Simulation summary

## ZnZr3 (space group P-6m2)
DFT (LDA) results
mean atomic volume: 19.9 Å^3/atom

## trigonal ordered Cd0.25Zn0.75S0.75Te0.25 (space group P3m1), [1-100] axis strained uniaxially by -1.5%
DFT-PBEsol results
remark: without LO-TO splitting
highest-frequency Γ mode without LO–TO splitting: 331 cm-1

## orthorhombic ordered PbSbO2Br0.5Cl0.5 (space group Amm2), [001] axis strained uniaxially by +1.6%
DFT-r2SCAN results
remark: without LO-TO splitting
highest-frequency Γ mode without LO–TO splitting: 572 cm-1

## tetragonal Ba2ZrGeO6 (space group P4/mmm)
rigid-ion Morse (force field) results
remark: without LO-TO splitting
highest-frequency Γ mode without LO–TO splitting: 897 cm-1